| Compound | System | Method | Remark | Result |
|---|---|---|---|---|
| amorphous HfO2 with 6.7 OH per 100 Å² of surface | reaction Hf(NO3)4 → Hf(NO3)3* + NO3* at a full inhibitor layer of (dimethylamino)trimethylsilane (bound by SiMe3(NMe2) + H* → SiC3H9* + C2H7N; 2.5 per nm²), less one molecule per cell,, 1.19 nm² surface unit cell, gas-phase pressure of 10 Pa | transition-state theory on HSE06-D3(BJ)//r2SCAN+rVV10 | not checked against measurements; one patch of a glass that a learned potential made; with estimated vibrations | activation energy of the reaction from the adsorbed state, from the local Arrhenius slope at 250 °C 0.37 eV; log10 of the rate constant from the adsorbed state in s⁻¹ at 250 °C 9.6; log10 of the back-reaction rate constant in s⁻¹ at 250 °C 8.4; log10 of the one-way (forward) rate per site in s⁻¹ at 250 °C, with no reverse reaction 4.0 |
| bare W(110) | reaction HfCp2Cl2 → C10H9Cl2Hf* + H* (by C-H scission; HfCp2Cl2 = dichlorobis(cyclopentadienyl)hafnium) at a full inhibitor layer of aniline (bound by aniline → C6H6N* + ½ H2; 2.7 per nm²), less one molecule per cell,, 1.48 nm² cell, gas at 10 Pa | transition-state theory on optB88-vdW//r2SCAN+rVV10 | not checked against measurements; with estimated vibrations | activation energy of the reaction from the adsorbed state, from the local Arrhenius slope at 250 °C 0.42 eV; log10 of the rate constant from the adsorbed state in s⁻¹ at 250 °C 9.0; log10 of the back-reaction rate constant in s⁻¹ at 250 °C 4.8; log10 of the reaction probability per impingement at T = 250 °C 0.0 |
| amorphous SiO2 with 4.1 OH per nm² | reaction [C6H5O3P]H* + MoO2Cl2 → [C6H5O3P]MoO2Cl* + HCl at a full inhibitor layer of phenylphosphonic acid (bound by PhPO3H2 + OH* → PC6H6O3* + H2O; 3.4 per nm²), 1.45 nm² cell, gas at 10 Pa | transition-state theory on ωB97M-V//r2SCAN+rVV10 | not checked against measurements; one patch of a glass that a learned potential made; the slab has a lower form; with estimated vibrations | activation energy of the reaction from the adsorbed state, from the local Arrhenius slope at 400 °C 1.28 eV; log10 of the rate constant from the adsorbed state in s⁻¹ at 400 °C 3.6; log10 of the reaction probability per impingement at T = 400 °C -5.5 |
| hydroxyl-covered hexagonal La2O3(0001) (OH coverage 10.0 nm⁻²) | reaction [C6H6N]* + MoO2Cl2 → Cl* + [C6H6N]MoO2Cl at a full inhibitor layer of aniline (bound by aniline + OH* → C6H6N* + H2O; 3.3 per nm²), less one molecule per cell,, 1.20 nm² surface unit cell, gas-phase pressure of 10 Pa | transition-state theory on rev-vdW-DF2//r2SCAN+rVV10 | not checked against measurements; from a constrained structure, not a true saddle; the products lie above the transition state; the slab has a lower form; the surface has many forms, and lower ones may exist; with estimated vibrations | activation energy of the reaction from the adsorbed state, from the local Arrhenius slope at 400 °C 0.29 eV; log10 of the rate constant from the adsorbed state in s⁻¹ at 400 °C 11.0; log10 of the reaction probability per impingement at T = 400 °C 0.0 |
| NH-covered TiN(111) with one group on every site that the next nitrogen layer would occupy | reaction Mo(CO)6 → Mo(CO)5* + CO, 0.93 nm² surface unit cell, gas-phase pressure of 10 Pa | transition-state theory on optB88-vdW//r2SCAN+rVV10 | r2SCAN+rVV10 missed its lab check on sticking probabilities; a lower path may exist | activation energy of the reaction from the adsorbed state, from the local Arrhenius slope at 250 °C 1.21 eV; log10 of the rate constant from the adsorbed state in s⁻¹ at 250 °C 1.9; log10 of the back-reaction rate constant in s⁻¹ at 250 °C 7.6; log10 of the reaction probability per impingement at T = 250 °C -10.2 |
| pristine Ru(0001) | reaction C5H9O2* + H2 → tBuCOOH + H* at a full inhibitor layer of pivalic acid (bound by tBuCOOH → C5H9O2* + ½ H2; 3.8 per nm²), 1.57 nm² surface unit cell, gas-phase pressure of 10 Pa | transition-state theory on rev-vdW-DF2//r2SCAN+rVV10 | r2SCAN+rVV10 missed its lab check on layers' densities and losses; a bond of the adsorbed molecule is much longer than in the gas | activation energy of the reaction from the adsorbed state, from the local Arrhenius slope at 250 °C 0.60 eV; log10 of the rate constant from the adsorbed state in s⁻¹ at 250 °C 7.0 |
| bare Cu(111) | reaction [C7H5O2]* + HfCl4 → Cl* + [C7H5O2]HfCl3* at a full inhibitor layer of benzoic acid (bound by PhCOOH → C7H5O2* + ½ H2; 5.4 per nm²), less one molecule per cell,, 1.48 nm² cell, gas at 10 Pa | transition-state theory on rev-vdW-DF2//r2SCAN+rVV10 | not checked against measurements; from a constrained structure, not a true saddle; the top may be a constrained point on the way into the layer; with estimated vibrations | activation energy of the reaction from the adsorbed state, from the local Arrhenius slope at 250 °C 1.23 eV; log10 of the rate constant from the adsorbed state in s⁻¹ at 250 °C 1.2; log10 of the back-reaction rate constant in s⁻¹ at 250 °C -3.4; log10 of the reaction probability per impingement at T = 250 °C -13.4 |
| (0001) surface of wurtzite CoO bearing 5.7 bridging OH groups per square nanometre, representing cobalt native oxide | reaction Ru(tmm)(CO)3 → C7H5O3Ru* + H* (by C-H scission, and then H2O leaves to the gas; Ru(tmm)(CO)3 = tricarbonyl(trimethylenemethane)ruthenium) at a full inhibitor layer of aniline (bound by aniline + OH* → C6H6N* + H2O; 3.6 per nm²), less one molecule per cell,, 1.40 nm² surface unit cell, gas-phase pressure of 10 Pa | transition-state theory on rev-vdW-DF2//r2SCAN+rVV10 | not checked against measurements; an unconfirmed saddle; this method nearly closes the oxide's gap; with estimated vibrations | activation energy of the reaction from the adsorbed state, from the local Arrhenius slope at 250 °C 1.06 eV; log10 of the rate constant from the adsorbed state in s⁻¹ at 250 °C 1.7; log10 of the reaction probability per impingement at T = 250 °C -11.6 |
| hydroxylated monoclinic ZrO2 (-111) surface, 4.5 bridging OH/nm², with the reaction product of O-H* + MoOF4 → O-MoOF3* + HF | reaction MoOF3* + H2 → MoHOF2* + HF, 1.33 nm² surface unit cell, gas-phase pressure of 10 Pa | transition-state theory on ωB97M-V//r2SCAN+rVV10 | not checked against measurements; includes a rearrangement of the surface; the saddle may be that of another motion | activation energy of the reaction from the adsorbed state, from the local Arrhenius slope at 250 °C 1.31 eV; log10 of the rate constant from the adsorbed state in s⁻¹ at 250 °C -0.3 |
| Mo native oxide, modeled as a-MoO3 with 4.1 OH/nm² | reaction O-H* + MoCl5 → O-MoCl4* + HCl at a full inhibitor layer of bis(dimethylamino)dimethylsilane (bound by SiMe2(NMe2)2 + H* → SiC4H12N* + C2H7N; 2.0 per nm²), 1.46 nm² surface unit cell, gas-phase pressure of 10 Pa | transition-state theory on optB88-vdW//r2SCAN+rVV10 | not checked against measurements; a structure isn't fully relaxed; from a constrained structure, not a true saddle; its electronic state is in doubt; one patch of a glass that a learned potential made; with estimated vibrations | activation energy of the reaction from the adsorbed state, from the local Arrhenius slope at 400 °C 0.58 eV; log10 of the rate constant from the adsorbed state in s⁻¹ at 400 °C 9.8 |
| pristine Mo(110) | reaction C6H5* + H2 → C6H6 + H* at a full inhibitor layer of C6H6 (bound by C6H6 → C6H5* + ½ H2; 2.6 per nm²), 1.54 nm² surface unit cell, gas-phase pressure of 10 Pa | transition-state theory on r2SCAN+rVV10 | this method missed its lab check on layers' densities and losses; a lower path may exist | activation energy of the reaction from the adsorbed state, from the local Arrhenius slope at 250 °C 0.51 eV; log10(A / s⁻¹) for the reaction from the adsorbed state at 250 °C 11.4; log10 of the rate constant from the adsorbed state in s⁻¹ at 250 °C 6.5; log10 of the back-reaction rate constant in s⁻¹ at 250 °C -0.4; log10 of the reaction probability per impingement at T = 250 °C -11.2 |
| amorphous InGaZnO4 with 6.9 OH per 100 Å² of surface | reaction O-H* + Ru(EtCp)2 → O-Ru(EtCp)* + EtCpH (Ru(EtCp)2 = bis(ethylcyclopentadienyl)ruthenium) at a full inhibitor layer of aniline (bound by aniline + OH* → C6H6N* + H2O; 4.3 per nm²), 1.16 nm² surface unit cell, gas-phase pressure of 10 Pa | transition-state theory on optB88-vdW//r2SCAN+rVV10 | not checked against measurements; a higher saddle may lie on the way; one patch of a glass that a learned potential made; the slab has a lower form; with estimated vibrations | activation energy of the reaction from the adsorbed state, from the local Arrhenius slope at 250 °C 3.77 eV; log10 of the rate constant from the adsorbed state in s⁻¹ at 250 °C -23.6; log10 of the back-reaction rate constant in s⁻¹ at 250 °C 13.0; log10 of the reaction probability per impingement at T = 250 °C -33.2 |